Crystal; System; Method; Remark; ⁶⁷Zn quadrupole coupling C_Q (eQV_zz/h) [MHz]
low-density a-InGaZnO₄ model with ρ = 5.24 g·cm⁻³; "Zn atom (bonded to 4 O and 1 H; to 4 O without the defect; 2.22 Å from the defect) at an O vacancy holding two H (charge +2; as one H on metal and a hydroxyl; the missing O was bonded to 2 In and 2 Zn; nearest metals In at 2.0 Å, In at 2.2 Å, Zn at 2.2 Å, Zn at 2.3 Å and Ga at 3.4 Å)"; HSE06 on r2SCAN geometries; "such values missed their lab check; a learned potential made the glass"; -33.9